{"formula": "Li2BiNbS6 (lithium bismuth niobium sulfide)", "sg": "R-3, rhombohedral", "xc": "SevenNet-l3i5 (machine-learned potential)", "average volume per atom [Å³ per atom]": 21.4}
{"formula": "PbSi2C3", "sg": "Imm2, orthorhombic", "case": "+0.8% uniaxial strain along [010]", "xc": "PET-MAD-S 1.6+D3(BJ) (machine-learned potential)", "average volume per atom [Å³ per atom]": 12.5}
{"formula": "MnZn5O6 (manganese zinc oxide)", "sg": "P3m1, trigonal", "case": "-1.5% uniaxial strain along [11-20]", "xc": "rigid-ion Morse (force field)", "average volume per atom [Å³ per atom]": 11.9}
{"formula": "ordered Ge0.125Si0.875C", "sg": "R3m, rhombohedral", "case": "+0.8% biaxial strain in the (0001) plane", "xc": "r2SCAN+rVV10", "average volume per atom [Å³ per atom]": 10.6}